{"formula": "Pd₂Y₃Si₃", "sg": "Cmcm", "case": "hole carriers", "xc": "HSE06 + spin-orbit coupling", "highest power factor over relaxation time (300 K) [×10¹⁰ W/(m K² s)]": 0.099, "highest power factor over relaxation time (600 K) [×10¹⁰ W/(m K² s)]": 0.69}
{"formula": "diamond-cubic Ge", "case": "Al-In pair (Al_Ge–In_Ge)", "xc": "HSE06", "transition level above valence band (0/-1) [eV]": 0.11, "transition level below conduction band (0/-1) [eV]": 0.64, "transition level above valence band (-1/-2) [eV]": 0.41, "transition level below conduction band (-1/-2) [eV]": 0.34}
{"formula": "triclinic W₂La₂O₉", "case": "W-on-La antisite defect, Wyckoff site 2i, x = 0.12, y = 0.41, z = 0.27", "xc": "r2SCAN with HSE06 band edges", "zero phonon line (hole capture at charge +2) [eV]": 3.36, "relaxation energy (hole capture at charge +2) [eV]": 1.07, "mean phonon energy (hole capture at charge +2) [meV]": 75, "lower bound on the Huang Rhys factor (hole capture at charge +2)": 14.4, "classical barrier to nonradiative capture (hole capture at charge +2) [eV]": 1.22, "emission peak if radiative (hole capture at charge +2) [eV]": 2.29}
{"formula": "BiLaBa₂O₆", "sg": "C2/m", "case": "Bi-on-La antisite defect", "xc": "r2SCAN with HSE06 band edges", "remark": "further charges may be stable", "emission width at 300 K (electron capture at charge +1) [eV]": 0.49}
{"formula": "Os₂Ba₅O₉Br₂", "sg": "P6₃/mmc", "xc": "r²SCAN", "quadrupole coupling size (Br) [MHz]": 0.198, "highest NQR line (Br) [MHz]": 0.101}
{"formula": "CoFeLaGe₂", "sg": "I-4m2", "xc": "r2SCAN + spin-orbit coupling", "magnetic anisotropy constant [MJ/m³]": 0.98, "magnetic anisotropy energy [meV per magnetic atom]": 0.27}
{"formula": "Sn₃Pt₂NiSc₃", "sg": "P-62m", "xc": "r²SCAN", "field gradient Vzz (Pt) [×10²¹ V/m²]": 20.8, "field gradient's asymmetry (Pt)": 0.00}
{"formula": "SnCdCu₂Se₂S₂", "sg": "Fmm2", "case": "hole carriers", "xc": "HSE06 + spin-orbit coupling", "Seebeck coefficient at 900 K (doping 1e+18 per cm³) [μV/K]": 506, "Seebeck coefficient at 900 K (doping 1e+19 per cm³) [μV/K]": 514, "Seebeck coefficient at 900 K (doping 1e+20 per cm³) [μV/K]": 324, "Seebeck coefficient at 900 K (doping 1e+21 per cm³) [μV/K]": 154}
{"formula": "YbAu2", "sg": "I4/mmm", "xc": "r²SCAN", "field gradient Vzz (Au) [×10²¹ V/m²]": -9.77, "field gradient's asymmetry (Au)": 0.01, "quadrupole coupling size (Au) [MHz]": 129, "highest NQR line (Au) [MHz]": 64.6}
{"formula": "film of cubic Ir (111) on SiO₂ (100) [I-42d]", "xc": "r2SCAN+rVV10", "remark": "this method failed a lab check: work of separation", "work of separation [J/m²]": 0.91}
{"formula": "amorphous Ca₀.₈Si₀.₂O₁.₂ deposited on GaN", "xc": "r2SCAN with hybrid band edges", "remark": "a learned potential made the glass; this method missed its lab check", "hole barrier [eV]": 0.752}
{"formula": "Fe₄LaSi₄", "sg": "I4/m", "xc": "r2SCAN + spin-orbit coupling", "magnetic anisotropy constant [MJ/m³]": -0.22, "magnetic anisotropy energy [meV per magnetic atom]": -0.046}
{"formula": "Ti₃HfO₈", "sg": "P-1", "case": "Ti self-interstitial", "xc": "DD-RSH-CAM", "transition level below conduction band (+3/+2) [eV]": 1.06}
{"formula": "PtRuCrW", "sg": "Pmmm", "xc": "r²SCAN", "field gradient Vzz (Ru) [×10²¹ V/m²]": 1.76, "quadrupole coupling size (Ru) [MHz]": 19.6, "highest NQR line (Ru) [MHz]": 5.71, "field gradient Vzz (Pt) [×10²¹ V/m²]": -7.51, "field gradient's asymmetry (Pt)": 0.19}
{"formula": "Ir₂RuTe₆", "sg": "C2/m", "case": "193Ir Mössbauer parameters", "xc": "r²SCAN", "quadrupole splitting (Ir) [mm/s]": 1.85, "field gradient Vzz (Ir) [×10²¹ V/m²]": 11.2, "field gradient's asymmetry (Ir)": 0.67}
{"formula": "PdIrTi", "sg": "Cmcm", "case": "193Ir Mössbauer parameters", "xc": "r²SCAN", "quadrupole splitting (Ir) [mm/s]": -2.68, "field gradient Vzz (Ir) [×10²¹ V/m²]": -16.5, "field gradient's asymmetry (Ir)": 0.58}